crystal & symmetry & case & theory & result \\
\hline
Sr3AlGe2 & Pnma & - & r²SCAN & bulk modulus 35 GPa \\
Co36O37 & P3m1 & - & r²SCAN+U & density 5.17 g/cm³ \\
Pd4PbAs3 & Imm2 & - & r²SCAN & formation energy -0.3 eV/atom \\
Tl2Te3O7 & P-1 & - & r²SCAN & shear modulus 15 GPa; Young's modulus 37 GPa \\
Ca7Ag16SnSe16 & P-3m1 & - & r²SCANh & volume 23 Å³/atom \\
Y3AsSe2 & Immm & - & r²SCAN & volume 24 Å³/atom \\
wurtzite-stannite Ag2HgSnSe4 & - & - & HSEsol & formation energy -0.3 eV/atom \\
Ta2Te & P4/nmm & - & r²SCAN+rVV10 & volume 22 Å³/atom \\
Ni4TiGeO8 & Cm & - & r²SCAN+U & net magnetic moment 0.3 μB/atom \\
HfGeTe4 & Cmc21 & (010) slab & r²SCAN+rVV10 & semilocal electron affinity 4.22 eV; semilocal ionisation energy 4.65 eV \\
K3TiS3 & C2/m & - & r²SCAN & formation energy -1.5 eV/atom \\
K2Cd2O3 & P21/c & (10-2) slab & r²SCAN & ionization energy 3.5 eV \\
TaNi2Ru & Cmcm & (010) slab & r²SCAN & surface energy 2.6 J/m2 \\
Tl2SnSe5 & I4/mcm & (110) surface & r²SCAN+rVV10 & surface energy 0.3 J/m2 \\
Co2ZnSi & P4/mmm & - & GGA-PBEsol & formation energy -0.4 eV/atom \\
wurtzite-stannite Cu2MgSiSe4 & - & - & HSE & complexity factor of the holes in HSE06 1.2; hole mass in HSE06, in the lightest direction 0.36 mₑ; hole mass in HSE06, in the heaviest direction 1.67 mₑ; least vertical distance from the holes' band to the next, near its edge, in HSE06 0.10 eV; assured complexity factor of the holes in HSE06 1.2; assured density-of-states mass of the holes in HSE06 0.82 mₑ \\
Ge2Nb2O7 & P21 & - & r²SCAN & flatness of the equilibrium shape 4.03; share of the equilibrium shape on its main form of face 69 %; mean surface energy of the equilibrium shape 0.24 J/m² \\
Ag2HgSiTeS3 & Cm & - & HSE06+D3 & volume 23 Å³/atom \\
spinel zinc indate & Fd-3m & - & GGA-PBEsol & bulk modulus 150 GPa \\
Sr3Al2P4 & C2/c & - & DD-r²SCANH with spin-orbit coupling & theoretical band gap 2.2 eV \\
ZrTi3Ge2 & I4mm & (001) surface & the study of adsorption in BEEF-vdW (on RPBE's structures) & spread of the adsorption energy of OH over BEEF-vdW's ensemble 0.25 eV; spread of the adsorption energy of Cl over BEEF-vdW's ensemble 0.30 eV; spread of the adsorption energy of Cl less that of OH over BEEF-vdW's ensemble 0.14 eV \\
AgRhTe4 & P21/c & - & r²SCAN+rVV10 & shear modulus 34 GPa; Young's modulus 88 GPa \\
Sc2HfN3 & C2/m & - & r²SCAN & mean surface energy of the equilibrium shape 1.527 J/m²; flatness of the equilibrium shape 1; elongation of the equilibrium shape 1; sphericity of the equilibrium shape 0.81; formation energy of a 5 nm particle -2.004 eV per atom \\
Ga3Ti9N6H & P-31m & treated as non-magnetic & r²SCAN & theoretical band gap 0.0 eV \\